When the complex formed by a H interstitial defect and a N self-interstitial in gallium nitride (GaN) (charge +1, spin 1/2, about C1 symmetry, nucleus: Ga with 4 N at 1.90 to 1.94 Å, 1.92 Å from the atom with the most spin) is calculated with DD-PBE0 on HSE06 geometries, the ⁶⁹Ga quadrupole coupling constant is 24.4 MHz and the Voronoi spin population of the atom is -0.004 electrons.